According to DFT-HSE06, AgC3O4N (Pbca) has a calculated minimum direct band gap of 2.46 eV and a calculated band gap in the presence of spin-orbit coupling of 2.44 eV.
According to DFT-HSE06, triclinic C10H10Cl2HgN6O2 (P-1, #2) has a calculated minimum direct band gap of 3.51 eV, a calculated band gap in the presence of spin-orbit coupling of 3.48 eV and a calculated minimum direct band gap with spin-orbit coupling of 3.48 eV.
According to DFT-HSE06, C4H3N2O3PZn (P21/c) has a calculated minimum direct band gap of 4.18 eV and a calculated band gap in the presence of spin-orbit coupling of 4.18 eV.
At the DFT-r2SCAN level, orthorhombic H9 Na1 Rb1 Re1 (Pnma, #62) shows a calculated minimum direct band gap of 5.88 eV and a calculated band gap in the presence of spin-orbit coupling of 5.67 eV.
At the DFT-HSE06 level, C11H16NO5P (P21) shows a calculated minimum direct band gap of 5.17 eV and a calculated band gap in the presence of spin-orbit coupling of 5.17 eV.
At the r2SCAN+rVV10 level, tetragonal La2 Ra1 S5 Zn1 (I4/mcm, #140) shows a calculated minimum direct band gap of 1.86 eV and a calculated band gap in the presence of spin-orbit coupling of 1.78 eV.
At the DFT-HSE06 level, SrCo2O4 (Pmmn) shows a calculated minimum direct band gap of 4.10 eV and a calculated band gap in the presence of spin-orbit coupling of 4.02 eV.
According to DFT-HSE06, triclinic cesium tetradecahydrononaborate (P-1, #2) has a calculated minimum direct band gap of 4.74 eV and a calculated band gap in the presence of spin-orbit coupling of 4.73 eV.
According to DFT-HSE06, monoclinic C15H10CsNO5 (P21, #4) has a calculated minimum direct band gap of 3.18 eV and a calculated band gap in the presence of spin-orbit coupling of 3.11 eV.
At the r2SCAN+rVV10 level, triclinic C13H10N4O4 (P-1, #2) shows a calculated minimum direct band gap of 2.08 eV.
At the DFT-r2SCAN level, orthorhombic Ac1 Cs1 F6 Zn1 (Imma, #74) shows a calculated minimum direct band gap of 5.44 eV and a calculated band gap in the presence of spin-orbit coupling of 5.44 eV.
At the DFT-HSE06 level, monoclinic Ag2 K2 Te4 Th1 (C2/m, #12) shows a calculated minimum direct band gap of 1.12 eV, a calculated band gap in the presence of spin-orbit coupling of 1.04 eV and a calculated minimum direct band gap with spin-orbit coupling of 1.04 eV.